4H hexagonal Ag (+2% biaxial strain in the (0001) plane) was studied in EAM (force field) (remark: without LO-TO splitting), where its maximum zone-center phonon frequency (no LO-TO splitting) equals 172 cm^-1.

Within rVV10+SOC, CsY2TlTe4 (space group P-6m2, no. 187) (remark: without LO-TO splitting) is found to have a maximum zone-center phonon frequency (no LO-TO splitting) of 182 cm^-1.